DFT results

TaCu2GdSr2O8 (I4/mcm, no. 140) / PBEsol+U, on the structure from r2SCAN+U / high-frequency relative permittivity: 6.24
Sr3ScB3O9 (R-3, no. 148) / r²SCAN / calculated bandgap energy: 5.3 eV
GaHf2 (I4/mcm, no. 140) / the Boltzmann equation for a metal (on r2SCAN's electron-phonon coupling, with PBEsol's spin-orbit correction) / conduction-electron mean free path at 300 K calculated with r2SCAN plus any correction for spin-orbit interaction: 3.4 nm / r2SCAN electron-phonon resistivity at 300 K, SOC-corrected where applicable: 38.38 μΩ·cm / electrical resistivity of a square nanowire 8 nm wide at 300 K (r2SCAN, with any SOC correction): 27.5 μΩ·cm / Drude relaxation time at 300 K (r2SCAN, with any spin-orbit correction): 7.6 fs / ratio of the largest to the smallest principal resistivity: 2.73 / smallest principal value of the phonon-limited resistivity tensor at 300 K: 22.15 μΩ·cm
GeSiSe3 (C2/m, no. 12) / r2SCAN+rVV10 / net magnetization: 0.0 μB/atom